amorphous InGaZnO4 (cooled at 270 K/ps), Zn atom (neighbours O at 1.97, 2.01 and 2.01 Å; H at 1.80 Å; nearest metal Ga at 2.78 Å; 1.8 Å from the defect) at an O vacancy holding one H (charge +1; as H on metal; the missing O was bonded to 1 In, 1 Ga and 1 Zn; nearest metals Ga at 1.8 Å, Zn at 1.9 Å, In at 2.2 Å, Zn at 3.2 Å and Ga at 3.2 Å) by HSE06 on r2SCAN geometries (remark: such values missed their lab check; a learned potential made the glass) → C_Q(⁶⁷Zn) -20.8 MHz, electric-field-gradient (EFG) asymmetry η 0.70
WF6 adsorbed on α-cristobalite SiO2(101) with 4.9 × 10¹⁴ single silanols per cm², adsorbed as the whole molecule, 0.61 per square nanometre by RPBE-D3//r2SCAN+rVV10 (remark: the same calculation in r2SCAN+rVV10 missed its lab check) → binding energy to the surface (negative if bound) -0.31 eV